Simulation summary

| crystal | symmetry | functional | interband imaginary permittivity ε″ at 0.5 eV | interband imaginary permittivity ε″ at 0.75 eV | interband imaginary permittivity ε″ at 1 eV | interband imaginary permittivity ε″ at 1.25 eV | interband imaginary permittivity ε″ at 1.5 eV | interband imaginary permittivity ε″ at 2 eV |
|---|---|---|---|---|---|---|---|---|
| Ba1 Ge2 Ir2 | No. 139 | r2SCAN | 18 | 16 | 15 | 17 | 18 | 13 |